Calculations on the reaction C6H5S* + H2 → PhSH + H* at a full inhibitor layer of benzenethiol (bound by PhSH → C6H5S* + ½ H2; 2.8 per nm²) on bare TiN(100) slab (slab cell with a surface area of 1.78 nm²) with r²SCAN+rVV10 yield a Bader charge of the reacting Ti atom at the transition state of 1.87 e and a Bader charge of the reacting S atom at the transition state of -0.20 e.
With transition-state theory on rev-vdW-DF2//r²SCAN+rVV10, we obtain for tetrakis(dimethylamido)hafnium adsorbed on a full inhibitor layer of pinacolborane (bound by HBpin + H* → BC6H12O2* + H2; 3.3 per nm²), less one molecule per cell, on amorphous HfO2 with 6.7×10¹⁴ OH/cm² (slab cell with a surface area of 1.19 nm²) (remark: not checked against measurements; one patch of a glass that a learned potential made; with estimated vibrations) an Arrhenius parameter E_a of molecular desorption at 250 °C of 0.71 eV, a log10 k_des (k_des in s⁻¹) for desorption of the intact molecule at 150 °C of 10.6 and a log10 k_des (k_des in s⁻¹) for desorption of the intact molecule at 250 °C of 12.2.